DFT results

PET-MAD-S 1.6 (machine-learned potential) run on Cd4S2SeTe in #82 finished: elastic stiffness c44 = 21.88 GPa, Poisson's ratio from the Hill-averaged bulk and shear moduli = 0.368, longitudinal sound speed in the polycrystalline material = 3.643 km/s, S-wave velocity of the polycrystalline material = 1.667 km/s, θD from elastic constants = 183.2 K
HSE06 run on sodium calcium tantalum oxide (NaCa2TaO5) in #71 finished: S-wave velocity of the polycrystalline material = 3.219 km/s, θD from elastic constants = 444.7 K
HSE06 run on L12 NbRu3 finished: volume per atom = 14.2 Å³/atom
r2SCAN run on LiGaSeS in #24 (remark: without LO-TO splitting) finished: highest phonon wavenumber at q = 0 (without LO–TO splitting) = 361 cm^-1
r2SCAN+D3(BJ) run on BTeF in #160 (remark: doubtful: two programs disagree under rev-vdW-DF2) finished: isotropic average of the lattice thermal conductivity tensor at room temperature = 10.63 W/(m K), phonon thermal conductivity κph in the plane normal to c at room temperature = 15.00 W/(m K), c-axis lattice thermal conductivity at room temperature = 1.896 W/(m K), isotopically pure lattice thermal conductivity κ_pure at room temperature, averaged over x, y and z = 10.97 W/(m K)
r2SCAN run on SrAu3 in R-3m finished: volumetric mass density = 11.67 g/cm³, mean nearest-neighbour (NN) spacing = 2.887 angstrom, lattice parameter along the a axis = 4.693 angstrom, c-axis length = 15.19 angstrom, ⟨d⟩ from the Au site to its 6 NNs = 2.861 angstrom
MACE-MPA-0 (machine-learned potential) run on HgBe3S2Se2 in #25 finished: volume per atom = 18.7 Å³/atom
BLYP run on indium gallium aluminum phosphide (In4GaAl3P8) in #115 finished: ΔEf = -0.51 eV atom⁻¹
PBEsol run on strontium gallium aluminum telluride (SrGaAlTe4) in #125, fixed BaGaAlTe4 cell (remark: without LO-TO splitting) finished: highest phonon wavenumber at q = 0 (without LO–TO splitting) = 314 cm^-1
PET-OMat-S (machine-learned potential) run on ZrNbTi2N4 in Pmm2 (remark: without LO-TO splitting) finished: highest phonon wavenumber at q = 0 (without LO–TO splitting) = 647 cm^-1
PBEsol run on InGa3N2As2 in #160 (remark: without LO-TO splitting) finished: highest phonon wavenumber at q = 0 (without LO–TO splitting) = 549 cm^-1
evGW0@r2SCAN run on Zn2AlGa3O8 in R-3m finished: calculated minimum direct band gap = 5.589 eV